First-principles data

Crystal  Case  Method  Remark  Thermochemical threshold Eth(0 K) [eV]
gas-phase dissociative ionization e⁻ + Si(OMe)3(OAc) → Si(OMe)2(OAc) + OCH3⁺ (rearranged) + 2 e⁻  -  B2GP-PLYP-D3(BJ)//ωB97X-D3(BJ)  not checked against measurements  12.21
the gas-phase dissociative electron attachment e⁻ + SnCl2I → SnCl2 + I⁻  -  B2GP-PLYP-D3(BJ)//ωB97X-D3(BJ)  not checked against measurements  -2.15
gas-phase dissociative electron attachment e⁻ + AlMe(OEt) → AlMe + OEt⁻  -  r2SCAN-D4//ωB97X-D3(BJ)  not checked against measurements  1.96
gas-phase dissociative electron attachment e⁻ + ZnH(NEt2) → ZnH⁻ + NEt2  -  CCSD(T)//ωB97X-D3(BJ)  not checked against measurements  2.49
electron-impact fragmentation of Rh(SiH3)(CO)2 gas into the anion Rh(SiH3)(CO)⁻ and the cation CO⁺  -  r2SCAN-D4//ωB97X-D3(BJ)  not checked against measurements  14.28
gas-phase ion-pair formation e⁻ + SiEtF2 → SiEtF⁺ + F⁻ + e⁻  -  CCSD(T)//ωB97X-D3(BJ)  not checked against measurements  10.45
gas-phase dissociative ionization e⁻ + In(MeCp)Me → In(MeCp)⁺ + CH3 + 2 e⁻  -  ωB97M-V//ωB97X-D3(BJ)  not checked against measurements; a structure keeps a stray imaginary mode  7.75
gas-phase dissociative electron attachment e⁻ + Ir(EtCp)(CO)2 → Ir(EtCp)(CO)⁻ + CO  -  PBE0-D3(BJ)//ωB97X-D3(BJ)  not checked against measurements  1.55
gas-phase ion-pair formation e⁻ + HfCp2Me → HfCpMe⁺ + Cp⁻ + e⁻  -  r2SCAN-D4//ωB97X-D3(BJ)  not checked against measurements  8.87
gas-phase DEA reaction WF(OH) + e⁻ → W(OH)⁻ + F  -  CCSD(T)//ωB97X-D3(BJ)  not checked against measurements; a ground state's spin is unsure  5.37
gas-phase dissociative electron attachment e⁻ + SiF3(hfac) → SiF2(hfac) + F⁻  hfac: hexafluoroacetylacetonato  r2SCAN-D4//ωB97X-D3(BJ)  not checked against measurements  1.05
gas-phase EI fragmentation IrOCl4 + e⁻ → [IrCl4]⁺ + O + 2e⁻  -  B2GP-PLYP-D3(BJ)//ωB97X-D3(BJ)  not checked against measurements  12.41
the gas-phase dissociative electron attachment e⁻ + SeOF4 → SeF4 + O⁻  -  PBE0-D3(BJ)//ωB97X-D3(BJ)  not checked against measurements  0.42
gas-phase dissociative ionization e⁻ + SiH3(OtBu) → SiH3⁺ + OtBu + 2 e⁻  -  B2GP-PLYP-D3(BJ)//ωB97X-D3(BJ)  not checked against measurements  12.78
gas-phase dipolar dissociation NiPr + e⁻ → CH3CHN⁺ (rearranged) + CH3⁻ + e⁻  parent molecule: isopropylnitrene  CCSD(T)//ωB97X-D3(BJ)  not checked against measurements  7.24
the gas-phase ion-pair formation e⁻ + HfH → Hf⁺ + H⁻ + e⁻  -  B2GP-PLYP-D3(BJ)//ωB97X-D3(BJ)  not checked against measurements; includes a large, rough spin-orbit shift; an atom's spin-orbit lowering may be too small  8.63
gas-phase ion-pair dissociation e⁻ + NI2 → NI⁺ + I⁻ + e⁻  -  ωB97M-V//ωB97X-D3(BJ)  not checked against measurements; spin-contaminated  8.08
F⁻ + CF3C(CF2)CH2 channel in DEA to gaseous (CF3)2C=CH2  parent molecule: hexafluoroisobutene  B2GP-PLYP-D3(BJ)//ωB97X-D3(BJ)  not checked against measurements  1.47
gas-phase reaction e + CoH → H⁺ + Co + 2e  -  CCSD(T)//ωB97X-D3(BJ)  not checked against measurements; spin-contaminated  16.30
gas-phase ion-pair dissociation e⁻ + CF4 → CF3⁺ + F⁻ + e⁻  -  B2GP-PLYP-D3(BJ)//ωB97X-D3(BJ)  not checked against measurements  11.14
the gas-phase ion-pair formation e⁻ + AlCl2(OMe) → AlCl2⁻ + OCH3⁺ (rearranged) + e⁻  -  CCSD(T)//ωB97X-D3(BJ)  not checked against measurements  9.72
the gas-phase dissociative electron attachment e⁻ + HfCl(OMe)2 → HfCl(OMe)⁻ + OCH3  -  ωB97M-V//ωB97X-D3(BJ)  not checked against measurements  4.23
RhI + I⁺ + 2e⁻ channel in the electron ionization of gas-phase RhI2  -  PBE0-D3(BJ)//ωB97X-D3(BJ)  not checked against measurements; includes a large, rough spin-orbit shift; a ground state's spin is unsure  12.47
gas-phase ion-pair dissociation e⁻ + SnF2 → SnF⁺ + F⁻ + e⁻  -  B2GP-PLYP-D3(BJ)//ωB97X-D3(BJ)  not checked against measurements  9.07